Relaxed structures from a DFT study of these cases:
- tricarbonyl(trimethylenemethane)ruthenium adsorbed on a full inhibitor layer of butylphosphonic acid (bound by BuPO3H2 + OH* → PC4H10O3* + H2O; 4.7 per nm²) on amorphous Ta2O5 with 4.7 OH per nm²
- the reaction [C4H10O3P]* + Ru(tmm)(CO)3 → [C4H10O3P]Ru(tmm)(CO)2* + CO (Ru(tmm)(CO)3 = tricarbonyl(trimethylenemethane)ruthenium) at a full inhibitor layer of butylphosphonic acid (bound by BuPO3H2 + OH* → PC4H10O3* + H2O; 4.7 per nm²) on amorphous Ta2O5 with 4.7 OH per nm²
- the reaction Ru(tmm)(CO)3 → Ru(tmm)(CO)2* + CO (Ru(tmm)(CO)3 = tricarbonyl(trimethylenemethane)ruthenium) at a full inhibitor layer of butylphosphonic acid (bound by BuPO3H2 + OH* → PC4H10O3* + H2O; 4.7 per nm²) on amorphous Ta2O5 with 4.7 OH per nm²
- tricarbonyl(trimethylenemethane)ruthenium adsorbed on a full inhibitor layer of butylphosphonic acid (bound by BuPO3H2 + OH* → PC4H10O3* + H2O; 4.7 per nm²), less one molecule per cell, on amorphous Ta2O5 with 4.7 OH per nm²
- the reaction [C4H10O3P]* + Ru(tmm)(CO)3 → [C4H10O3P]Ru(tmm)(CO)2* + CO (Ru(tmm)(CO)3 = tricarbonyl(trimethylenemethane)ruthenium) at a full inhibitor layer of butylphosphonic acid (bound by BuPO3H2 + OH* → PC4H10O3* + H2O; 4.7 per nm²), less one molecule per cell, on amorphous Ta2O5 with 4.7 OH per nm²
- the reaction O-H* + Ru(tmm)(CO)3 → O-Ru(CO)3(tmm·H)* (Ru(tmm)(CO)3 = tricarbonyl(trimethylenemethane)ruthenium) at a full inhibitor layer of butylphosphonic acid (bound by BuPO3H2 + OH* → PC4H10O3* + H2O; 4.7 per nm²), less one molecule per cell, on amorphous Ta2O5 with 4.7 OH per nm²
- the reaction Ru(tmm)(CO)3 → Ru(tmm)(CO)2* + CO (Ru(tmm)(CO)3 = tricarbonyl(trimethylenemethane)ruthenium) at a full inhibitor layer of butylphosphonic acid (bound by BuPO3H2 + OH* → PC4H10O3* + H2O; 4.7 per nm²), less one molecule per cell, on amorphous Ta2O5 with 4.7 OH per nm²

They can include metastable forms and reference structures, such as a clean host or a free molecule. Learned potentials proposed many of the starting structures, and made any amorphous part.

A slab (C27H63O79P5RuTa24), relaxed in r2SCAN+rVV10 with the first 49 atoms held:
199
Lattice="11.1278 0 0 -0.443 11.4116 0 0 0 35" pbc="T T F"
H 3.724 9.519 6
H 2.882 7.387 6.176
O 2.842 9.295 6.318
O 2.924 6.495 6.567
H 0.595 9.244 6.573
H 1.854 0.684 7.546
O 0.745 9.534 7.479
H 6.773 5.905 7.679
O 9.882 7.999 7.74
O 7.698 6.181 7.752
O 4.599 10.291 7.785
O 2.536 0.328 8.125
O 4.84 5.154 8.054
Ta 2.679 9.712 8.248
Ta 3.183 6.081 8.387
O 7.596 0.341 8.471
O 9.711 10.951 8.577
H 5.228 4.593 8.747
O 1.61 5.16 8.701
O 10.525 2.332 8.774
O 10.202 5.142 8.752
Ta 9.133 6.652 8.841
O 3.209 7.957 8.753
Ta 5.841 0.005 9.033
O 1.934 2.64 8.963
Ta 10.502 9.309 9.037
O 4.866 1.625 9.154
Ta 9.224 1.087 9.33
Ta 0.371 3.85 9.551
O 7.918 2.576 9.663
O 1.227 9.525 9.707
Ta 3.028 1.444 9.814
O 8.508 8.423 9.819
O 3.427 10.754 9.916
O -0.254 7.551 10.129
O 3.652 5.793 10.381
O 8.093 5.995 10.474
O 5.946 4.169 10.618
O 5.814 10.594 10.649
Ta 7.89 4.029 10.814
O 9.86 3.814 10.904
O 9.649 0.663 11.041
O 5.704 8.032 10.97
O 10.435 9.963 11.014
O 1.763 1.004 11.234
O 3.557 2.826 11.165
O 1.224 3.877 11.188
Ta 7.494 7.897 11.373
O 2.809 8.551 11.393
Ta 0.801 8.448 11.534
Ta 4.309 4.616 11.575
Ta 4.336 9.552 11.593
Ta -0.25 11.361 12.29
O 1.334 6.804 12.43
O 7.556 9.46 12.497
O 11.036 1.988 12.577
O 8.059 3.719 12.626
O 10.103 7.991 12.556
O 3.682 11.029 12.62
Ta 1.997 2.611 12.699
O 0.961 9.91 12.762
O 5.424 5.435 12.897
Ta 10.095 3.574 12.988
O 2.902 4.633 12.985
O 7.785 6.812 12.96
O 10.486 5.402 13.285
O 4.874 8.805 13.295
O 1.632 0.803 13.725
O 3.56 2.228 13.679
O 9.722 10.953 13.708
O 0.881 3.722 13.894
Ta 1.474 5.722 13.95
Ta 9.725 7.116 14.133
Ta 8.061 10.093 14.171
Ta 3.47 0.323 14.272
Ta 6.644 5.826 14.28
H 8.649 1.443 14.421
O 8.055 0.666 14.481
O 2.979 6.923 14.588
O 9.325 3.053 14.662
O 5.278 0.783 14.833
O 0.272 7.135 14.86
Ta 4.134 8.287 14.958
O 8.835 8.612 15.008
O 3.127 9.876 14.986
O 8.506 5.738 15.075
O 5.83 7.156 15.246
O 6.614 4.3 15.319
O 6.561 10.104 15.355
Ta 6.668 0.552 16.022
O 1.491 5.169 15.967
Ta 8.381 3.874 16.174
O 3.061 0.763 16.278
O 7.173 2.302 16.359
H 9.997 10.066 16.395
O 10.199 4.79 16.632
H 0.255 0.856 16.706
H 6.548 7.322 17.02
O 4.379 8.366 16.955
P 0.448 5.227 17.084
H 0.397 9.904 17.201
C 10.497 10.246 17.347
O 5.279 0.161 17.424
O 8.26 0.18 17.369
O 9.376 2.52 17.448
C 10.977 0.349 17.588
P 3.813 0.645 17.599
H 4.354 2.908 17.658
O 0.26 6.663 17.686
H 1.013 7.304 17.733
O 7.722 4.787 17.79
O 7.09 7.247 17.833
P 9.377 1.07 17.919
H 0.975 3.154 17.947
H 9.782 8.376 18.059
O 2.145 8.602 18.114
P 3.542 8.039 18.213
H 2.364 10.165 18.301
H 0.499 0.612 18.429
C 3.868 2.239 18.38
H 2.827 2.552 18.438
C 0.991 4.151 18.398
O 3.445 6.491 18.393
C 9.815 9.404 18.423
H 8.771 9.714 18.525
H 2.027 4.413 18.617
P 7.031 5.888 18.63
H 4.347 6.049 18.619
O 2.617 11.114 18.583
H 6.483 2.742 18.973
O 5.652 5.489 19.051
H 4.787 9.71 19.32
H 10.194 4.275 19.362
O 9.284 1.053 19.508
H 6.276 1.119 19.631
H 9.077 6.531 19.618
C 4.434 8.717 19.609
C 0.115 4.19 19.658
H 0.393 9.054 19.723
H 8.379 1.086 19.845
C 6.035 2.178 19.798
C 4.52 2.365 19.759
H 5.318 8.092 19.758
C 10.506 9.454 19.778
C 8.125 6.164 20.016
H 4.305 3.379 20.111
H 0.2 3.219 20.158
H 0.396 6.268 20.198
H 10.564 10.474 20.162
H 8.316 5.165 20.425
H 4.036 1.682 20.465
H 2.657 5.296 20.521
H 9.954 8.868 20.519
C 0.483 5.281 20.664
H 7.505 8.103 20.734
H 2.751 9.47 20.71
H 0.814 1.264 20.879
C 3.57 8.763 20.871
H 3.102 7.787 21.035
H 2.235 0.133 21.149
C 6.604 2.661 21.128
C 7.586 7.077 21.114
H 7.695 2.588 21.173
H 6.34 3.71 21.283
C 1.876 5.115 21.262
H 5.919 10.405 21.254
H 6.574 6.759 21.386
H 10.869 5.259 21.47
C 1.5 0.802 21.58
H 4.427 11.274 21.604
H 2.016 4.106 21.661
H 6.203 2.084 21.966
C 5.095 10.486 21.967
H 2.033 5.82 22.08
H 9.49 7.361 22.072
C 4.354 9.164 22.118
O 8.777 0.012 22.22
C 8.476 7.06 22.352
H 5.07 8.375 22.368
H 0.009 2.71 22.697
H 8.556 6.029 22.716
C 9.39 11.374 22.664
C 1.791 1.476 22.807
O 0.743 8.46 22.876
H 5.524 10.818 22.915
H 3.657 9.22 22.96
H 7.818 8.983 23.105
C 0.452 9.549 23.076
H 3.328 0.056 23.38
C 0.694 2.206 23.368
Ru 0.025 11.39 23.39
C 7.954 7.96 23.464
C 2.557 0.721 23.749
H 6.987 7.61 23.832
H 0.811 2.65 24.349
H 8.642 7.989 24.311
H 2.712 1.128 24.74
C 10.642 11.199 25.224
O 10.361 11.113 26.329

A slab (C26H63O78P5RuTa24), relaxed in r2SCAN+rVV10 with the first 49 atoms held:
197
Lattice="11.1278 0 0 -0.443 11.4116 0 0 0 35" pbc="T T F"
H 3.724 9.519 6
H 2.882 7.387 6.176
O 2.842 9.295 6.318
O 2.924 6.495 6.567
H 0.595 9.244 6.573
H 1.854 0.684 7.546
O 0.745 9.534 7.479
H 6.773 5.905 7.679
O 9.882 7.999 7.74
O 7.698 6.181 7.752
O 4.599 10.291 7.785
O 2.536 0.328 8.125
O 4.84 5.154 8.054
Ta 2.679 9.712 8.248
Ta 3.183 6.081 8.387
O 7.596 0.341 8.471
O 9.711 10.951 8.577
H 5.228 4.593 8.747
O 1.61 5.16 8.701
O 10.525 2.332 8.774
O 10.202 5.142 8.752
Ta 9.133 6.652 8.841
O 3.209 7.957 8.753
Ta 5.841 0.005 9.033
O 1.934 2.64 8.963
Ta 10.502 9.309 9.037
O 4.866 1.625 9.154
Ta 9.224 1.087 9.33
Ta 0.371 3.85 9.551
O 7.918 2.576 9.663
O 1.227 9.525 9.707
Ta 3.028 1.444 9.814
O 8.508 8.423 9.819
O 3.427 10.754 9.916
O -0.254 7.551 10.129
O 3.652 5.793 10.381
O 8.093 5.995 10.474
O 5.946 4.169 10.618
O 5.814 10.594 10.649
Ta 7.89 4.029 10.814
O 9.86 3.814 10.904
O 9.649 0.663 11.041
O 5.704 8.032 10.97
O 10.435 9.963 11.014
O 1.763 1.004 11.234
O 3.557 2.826 11.165
O 1.224 3.877 11.188
Ta 7.494 7.897 11.373
O 2.809 8.551 11.393
Ta 0.815 8.454 11.519
Ta 4.298 4.595 11.562
Ta 4.345 9.572 11.628
Ta -0.215 11.373 12.277
O 1.282 6.826 12.411
O 9.945 8.014 12.536
O 7.518 9.459 12.505
O 11.034 1.961 12.578
O 8.033 3.642 12.612
Ta 2.002 2.599 12.703
O 3.79 11.074 12.663
O 0.885 9.876 12.816
Ta 10.047 3.503 13.043
O 2.871 4.65 12.963
O 5.398 5.296 12.977
O 7.667 6.797 12.961
O 10.52 5.364 13.189
O 4.858 8.781 13.308
O 1.708 0.802 13.673
O 3.62 2.274 13.678
O 9.659 11.081 13.738
O 0.875 3.675 13.874
Ta 1.411 5.677 13.91
Ta 9.685 7.001 14.056
Ta 8.231 9.971 14.147
Ta 3.595 0.431 14.346
Ta 6.598 5.793 14.302
O 2.878 6.875 14.578
O 9.353 3.111 14.718
O 8.534 5.519 14.81
O 0.196 7.103 14.832
Ta 4.022 8.251 14.942
O 3.135 9.896 14.93
O 8.759 8.449 15.098
O 5.313 0.841 15.171
O 5.781 7.172 15.167
O 7.003 10.76 15.224
O 6.548 4.283 15.485
O 1.277 5.052 15.876
O 2.884 0.806 16.215
Ta 8.343 3.919 16.233
O 7.694 2.006 16.279
Ta 6.531 0.579 16.617
H 5.368 3.974 16.571
O 10.234 4.121 16.933
H 8.096 8.149 16.852
O 4.164 8.242 16.915
H 10.511 0.142 17.032
P 0.449 4.859 17.142
O 8.257 5.8 17.125
O 4.347 11.006 17.384
P 3.319 0.022 17.473
O 4.977 3.759 17.46
O 1.861 10.294 17.625
H 1.429 2.872 17.749
O 7.64 8.097 17.715
O 0.081 6.226 17.79
H 7.083 9.846 17.836
H 0.847 6.881 17.884
H 9.871 9.235 17.926
H 1.921 9.296 17.85
O 7.08 10.821 17.853
C 10.653 0.483 18.053
O 7.458 3.688 18.106
H 10.972 1.512 18.159
C 1.433 3.857 18.225
H 2.457 4.231 18.152
H 4.723 5.956 18.22
O 3.722 6.107 18.191
P 7.585 6.581 18.247
P 3.493 7.645 18.175
O 1.999 7.888 18.178
O 5.998 1.646 18.286
P 6.058 3.169 18.437
O 6.175 6.242 18.57
H 3.491 2.015 18.754
C 3.046 1.035 18.921
C 9.999 9.644 18.92
H 1.963 1.167 18.962
C 10.552 10.943 19.057
H 9.568 6.844 19.538
H 5.344 8.199 19.507
H 4.147 9.48 19.493
Ru 8.566 11.344 19.46
C 4.275 8.401 19.589
H -0.147 3.849 19.719
C 0.945 3.819 19.676
C 8.579 6.424 19.726
H 10.161 8.928 19.717
H 8.716 5.34 19.832
H 5.455 4.796 19.94
C 8.784 1.708 19.952
H 4.391 3.408 20.012
C 5.444 3.708 20.025
H 1.234 2.86 20.115
H 1.225 5.907 20.147
H 4.628 0.294 20.187
C 3.537 0.396 20.221
H 2.676 10.797 20.307
C 10.927 0.037 20.407
O 8.986 2.76 20.397
C 1.528 4.931 20.54
H 2.62 4.904 20.462
H 0.119 1.052 20.605
H 3.804 6.783 20.937
C 3.72 7.876 20.913
H 7.818 8.084 20.877
C 7.584 10.722 20.942
C 7.923 6.998 20.976
H 2.648 8.101 20.98
H 6.908 6.595 21.062
H 10.633 10.751 21.225
H 3.45 2.23 21.345
C 6.108 3.294 21.331
H 7.157 3.587 21.318
H 2.037 1.221 21.52
C 3.128 1.191 21.458
H 6.091 2.205 21.453
O 7.077 10.463 21.948
C 1.109 4.8 21.997
H 5.512 8.207 22.047
H 0.021 4.824 22.095
C 4.451 8.462 22.112
H 4.409 9.553 22.065
C 8.698 6.672 22.246
H 9.707 7.095 22.175
H 8.828 5.585 22.31
H 1.455 3.852 22.42
H 5.464 5.061 22.359
C 5.434 3.976 22.519
H 4.372 3.708 22.559
H 1.52 5.608 22.606
H 4.78 0.541 22.711
C 3.691 0.62 22.751
H 2.853 11.03 22.941
C 3.883 7.973 23.436
H 3.944 6.883 23.51
C 8.003 7.186 23.499
H 2.83 8.249 23.541
H 7.87 8.27 23.457
H 3.43 1.245 23.607
H 7.011 6.737 23.605
C 6.108 3.631 23.839
H 7.159 3.929 23.827
H 6.072 2.555 24.027
H 4.426 8.395 24.283
H 8.571 6.949 24.4
H 5.626 4.135 24.678

A slab (C20H57O76P5Ta24), relaxed in r2SCAN+rVV10 with the first 49 atoms held:
182
Lattice="11.1278 0 0 -0.443 11.4116 0 0 0 32.5" pbc="T T F"
H 3.724 9.519 6
H 2.882 7.387 6.176
O 2.842 9.295 6.318
O 2.924 6.495 6.567
H 0.595 9.244 6.573
H 1.854 0.684 7.546
O 0.745 9.534 7.479
H 6.773 5.905 7.679
O 9.882 7.999 7.74
O 7.698 6.181 7.752
O 4.599 10.291 7.785
O 2.536 0.328 8.125
O 4.84 5.154 8.054
Ta 2.679 9.712 8.248
Ta 3.183 6.081 8.387
O 7.596 0.341 8.471
O 9.711 10.951 8.577
H 5.228 4.593 8.747
O 1.61 5.16 8.701
O 10.525 2.332 8.774
O 10.202 5.142 8.752
Ta 9.133 6.652 8.841
O 3.209 7.957 8.753
Ta 5.841 0.005 9.033
O 1.934 2.64 8.963
Ta 10.502 9.309 9.037
O 4.866 1.625 9.154
Ta 9.224 1.087 9.33
Ta 0.371 3.85 9.551
O 7.918 2.576 9.663
O 1.227 9.525 9.707
Ta 3.028 1.444 9.814
O 8.508 8.423 9.819
O 3.427 10.754 9.916
O -0.254 7.551 10.129
O 3.652 5.793 10.381
O 8.093 5.995 10.474
O 5.946 4.169 10.618
O 5.814 10.594 10.649
Ta 7.89 4.029 10.814
O 9.86 3.814 10.904
O 9.649 0.663 11.041
O 5.704 8.032 10.97
O 10.435 9.963 11.014
O 1.763 1.004 11.234
O 3.557 2.826 11.165
O 1.224 3.877 11.188
Ta 7.494 7.897 11.373
O 2.809 8.551 11.393
Ta 0.807 8.445 11.532
Ta 4.307 4.607 11.573
Ta 4.33 9.561 11.593
Ta -0.253 11.355 12.291
O 1.332 6.799 12.425
O 11.031 1.982 12.569
O 8.049 3.708 12.624
O 10.089 7.983 12.555
O 7.539 9.433 12.553
O 3.672 11.046 12.598
Ta 1.992 2.61 12.695
O 0.959 9.901 12.765
O 5.426 5.369 12.934
Ta 10.084 3.553 12.992
O 2.897 4.634 12.981
O 7.773 6.804 12.962
O 10.49 5.385 13.263
O 4.84 8.836 13.3
O 1.63 0.805 13.703
O 3.571 2.233 13.66
O 9.705 10.909 13.681
O 0.875 3.712 13.899
Ta 1.469 5.711 13.945
Ta 9.721 7.084 14.115
Ta 8.078 10.045 14.234
Ta 3.471 0.342 14.257
Ta 6.62 5.858 14.299
H 8.737 1.378 14.592
O 9.298 2.994 14.644
O 2.97 6.934 14.58
O 8.172 0.582 14.71
O 5.3 0.739 14.832
O 0.269 7.105 14.845
O 8.502 5.671 15.019
Ta 4.11 8.305 14.969
O 3.126 9.909 15.016
O 8.871 8.577 15.062
O 5.826 7.239 15.173
O 6.502 4.465 15.545
O 6.581 10.078 15.457
O 1.52 5.16 15.983
Ta 6.632 0.508 16.09
O 3.016 0.894 16.192
O 7.131 2.312 16.243
Ta 8.371 3.839 16.16
O 10.243 4.628 16.514
H 5.646 4.923 16.897
P 0.418 5.186 17.047
O 4.28 8.277 16.994
O 5.133 0.134 17.408
P 3.675 0.643 17.544
H 0.795 7.336 17.54
O 9.202 2.543 17.572
O 0.096 6.628 17.567
H 7.25 7.45 17.583
O 7.891 0.326 17.784
O 7.892 4.835 17.785
O 5.429 5.221 17.827
O 1.896 8.572 17.839
H 9.381 8.719 17.899
H 4.516 2.748 17.951
H 2.102 10.16 18.011
H 0.783 3.162 18.142
H 3.976 5.98 18.147
P 3.271 8.035 18.134
H 2.809 2.662 18.33
O 3.151 6.48 18.365
O 2.37 11.066 18.377
P 8.491 1.545 18.5
C 3.759 2.152 18.473
C 0.893 4.201 18.466
C 7.164 7.189 18.645
H 1.944 4.396 18.676
P 6.782 5.442 18.672
H 6.347 7.79 19.04
C 9.12 8.785 18.96
H 8.399 9.604 19.046
H 10.41 0.34 19.132
H 9.191 6.671 19.192
O 7.308 2.193 19.3
H 10.135 4.709 19.409
C 8.474 7.472 19.386
H 4.398 9.704 19.399
H -0.237 9.962 19.465
H 7.265 3.145 19.589
C 3.935 8.743 19.646
C 9.749 1.033 19.659
C 0.035 4.49 19.711
H -0.052 8.237 19.678
H 10.335 1.938 19.836
C 10.369 9.058 19.783
C 4.099 2.034 19.964
O 6.697 4.773 19.992
H 0.877 6.452 19.975
H 4.726 8.079 20.004
H 4.922 1.327 20.109
H 4.492 3.005 20.284
H -0.017 3.581 20.319
H 2.071 9.544 20.374
H 8.287 7.47 20.465
H 2.597 0.632 20.634
H 2.057 2.296 20.587
C 0.596 5.601 20.598
C 2.877 8.902 20.737
C 2.911 1.658 20.846
H 2.626 4.825 20.792
H 10.131 9.156 20.846
H 8.429 10.869 20.857
C 9.283 0.462 20.996
H 2.424 7.93 20.956
H -0.195 5.953 21.266
H 8.474 1.076 21.4
C 1.793 5.146 21.423
H -0.281 11.324 21.544
H 3.93 10.453 21.776
C 10.434 0.421 21.999
C 3.457 9.494 22.015
H 1.524 4.308 22.071
H 2.165 5.949 22.063
H 10.763 1.448 22.198
C 3.23 1.816 22.325
H 4.253 8.844 22.394
H 4.066 1.178 22.619
H 3.509 2.847 22.555
H 1.598 10.35 22.72
H 2.376 1.55 22.951
C 2.391 9.692 23.083
H 9.331 10.105 23.127
C 9.612 11.147 23.302
H 1.93 8.739 23.356
H 9.204 0.232 23.774
H 2.804 10.138 23.989
H 10.439 11.152 24.013

A slab (C27H63O79P5RuTa24), relaxed in r2SCAN+rVV10 with the first 49 atoms held:
199
Lattice="11.1278 0 0 -0.443 11.4116 0 0 0 35" pbc="T T F"
H 3.724 9.519 6
H 2.882 7.387 6.176
O 2.842 9.295 6.318
O 2.924 6.495 6.567
H 0.595 9.244 6.573
H 1.854 0.684 7.546
O 0.745 9.534 7.479
H 6.773 5.905 7.679
O 9.882 7.999 7.74
O 7.698 6.181 7.752
O 4.599 10.291 7.785
O 2.536 0.328 8.125
O 4.84 5.154 8.054
Ta 2.679 9.712 8.248
Ta 3.183 6.081 8.387
O 7.596 0.341 8.471
O 9.711 10.951 8.577
H 5.228 4.593 8.747
O 1.61 5.16 8.701
O 10.525 2.332 8.774
O 10.202 5.142 8.752
Ta 9.133 6.652 8.841
O 3.209 7.957 8.753
Ta 5.841 0.005 9.033
O 1.934 2.64 8.963
Ta 10.502 9.309 9.037
O 4.866 1.625 9.154
Ta 9.224 1.087 9.33
Ta 0.371 3.85 9.551
O 7.918 2.576 9.663
O 1.227 9.525 9.707
Ta 3.028 1.444 9.814
O 8.508 8.423 9.819
O 3.427 10.754 9.916
O -0.254 7.551 10.129
O 3.652 5.793 10.381
O 8.093 5.995 10.474
O 5.946 4.169 10.618
O 5.814 10.594 10.649
Ta 7.89 4.029 10.814
O 9.86 3.814 10.904
O 9.649 0.663 11.041
O 5.704 8.032 10.97
O 10.435 9.963 11.014
O 1.763 1.004 11.234
O 3.557 2.826 11.165
O 1.224 3.877 11.188
Ta 7.494 7.897 11.373
O 2.809 8.551 11.393
Ta 0.805 8.451 11.53
Ta 4.306 4.602 11.573
Ta 4.326 9.569 11.595
Ta -0.252 11.352 12.295
O 1.323 6.808 12.41
O 7.546 9.436 12.538
O 11.027 1.976 12.574
O 8.052 3.717 12.627
O 10.086 7.986 12.554
O 3.667 11.051 12.609
Ta 1.993 2.604 12.694
O 0.961 9.903 12.768
Ta 10.092 3.56 12.982
O 2.895 4.648 12.974
O 5.442 5.299 12.96
O 7.77 6.794 12.966
O 10.495 5.391 13.268
O 4.845 8.849 13.296
O 1.645 0.808 13.709
O 3.572 2.253 13.666
O 9.715 10.915 13.692
O 0.873 3.709 13.879
Ta 1.469 5.716 13.927
Ta 9.725 7.097 14.124
Ta 8.073 10.053 14.219
Ta 3.492 0.364 14.273
Ta 6.642 5.824 14.303
H 8.727 1.382 14.547
O 8.139 0.602 14.632
O 9.302 3.023 14.647
O 2.964 6.96 14.563
O 5.323 0.775 14.81
O 0.265 7.119 14.857
Ta 4.122 8.311 14.964
O 3.16 9.936 15.046
O 8.525 5.679 15.056
O 5.829 7.215 15.126
O 8.863 8.585 15.057
O 6.566 10.08 15.411
O 6.559 4.475 15.621
O 1.509 5.145 15.902
Ta 6.647 0.514 16.072
O 3.073 0.946 16.226
Ta 8.424 3.829 16.189
O 7.167 2.299 16.301
O 10.232 4.689 16.596
H 5.692 4.823 16.951
P 0.492 5.122 17.048
O 4.364 8.239 16.975
H 7.468 7.255 17.172
O 5.181 0.116 17.391
O 9.388 2.431 17.393
O 8.074 0.206 17.624
P 3.69 0.528 17.558
H 0.966 7.248 17.628
H 0.986 2.983 17.707
O 0.291 6.504 17.715
O 1.968 8.425 17.745
H 9.783 8.667 17.661
H 2.145 9.933 17.843
O 5.475 5.132 17.882
O 7.875 4.551 18.01
H 4.075 5.866 18.136
P 3.348 7.915 18.092
C 1.117 3.943 18.219
O 2.394 10.844 18.233
P 8.808 1.355 18.326
H 2.189 4.134 18.287
O 3.221 6.359 18.256
C 7.368 7.156 18.258
H 4.328 2.627 18.449
H 6.621 7.889 18.577
P 6.831 5.505 18.656
H 9.381 6.54 18.733
C 9.398 8.67 18.685
H 8.672 9.487 18.749
C 3.682 1.81 18.785
H 2.663 2.192 18.846
H 9.957 11.137 18.933
H 11.043 1.349 18.986
C 8.701 7.357 18.98
H 7.749 3.002 19.222
C 10.191 0.734 19.283
O 7.777 2.033 19.319
H 4.411 9.556 19.443
H 0.086 9.658 19.408
H 10.525 3.981 19.548
C 0.49 3.923 19.615
C 3.978 8.569 19.632
C 10.528 8.859 19.689
H -0.005 7.948 19.765
H 4.794 7.909 19.945
H 5.112 0.853 20.109
H 0.709 2.946 20.056
O 6.644 5.264 20.11
H 8.52 7.293 20.054
C 4.105 1.278 20.158
H 3.425 0.469 20.441
H 2.097 5.093 20.439
H 0.576 5.954 20.352
H 2.063 9.223 20.37
C 1.016 4.981 20.582
C 2.907 8.627 20.725
H 10.129 9.073 20.685
C 10.012 0.774 20.804
H 2.517 7.618 20.908
H 4.833 3.111 20.996
H 9.263 0.035 21.107
H 9.614 1.75 21.1
H 3.098 2.903 21.132
C 4.054 2.372 21.214
H 0.927 1.283 21.256
H 0.167 10.975 21.27
O 6.754 9.299 21.352
C 0.189 0.53 21.558
C 6.699 8.162 21.566
H 3.784 10.236 21.848
H 4.274 5.004 21.891
C 0.725 4.595 22.026
C 3.419 9.221 22.031
Ru 6.783 6.366 22.096
H 10.785 4.417 22.177
H 1.258 3.68 22.3
C 8.616 6.57 22.399
H 4.286 8.654 22.379
C 4.206 1.819 22.623
H 6.28 3.619 22.584
C 4.633 5.776 22.561
H 5.157 1.293 22.741
H 1.024 5.38 22.723
O 9.703 6.788 22.722
H 3.405 1.107 22.842
H 3.956 6.597 22.758
H 1.462 9.791 22.774
C -0.014 0.59 23.065
C 2.34 9.231 23.104
C 6.56 4.438 23.233
H 2.005 8.217 23.336
H 10.691 1.553 23.362
H 4.167 2.612 23.372
H 9.983 11.219 23.396
C 5.612 5.454 23.542
H 0.925 0.457 23.604
H 7.364 4.248 23.932
H 2.698 9.685 24.03
C 6.21 6.621 24.154
H 5.578 7.481 24.341
H 7.01 6.474 24.87
O 0.09 8.312 28.12
C 10.737 8.482 29.123
